Simulation summary

bare (1̄11) surface of monoclinic HfO₂, surface Hf atom (bonded to 6 O, and to N of the adsorbate; 0.9 Å below the adsorbate-free surface's top heavy atom; one of 2 alike) beside intact adsorbed Sn(NMe2)4, at a coverage of 0.76/nm²; HSE06 ΔSCF on r2SCAN+rVV10 geometries (remark: its lab check passed, but had no case like this; less sure for a transition metal in a compound); Hf 4f7/2 binding energy shift relative to the substrate peak -0.20 eV